clean Cu(100), ordered monolayer of the phosphonic acid C6H7O3P (R-PO(OH)2 → RPO3* + H2, R = phenyl), 3.94 molecules per nm², 2 per cell
functional: rev-vdW-DF2
remark: this kind of calculation missed its lab check
monolayer thickness (from the uncoated surface's top atom to the molecules', not counting H): 6.8 Å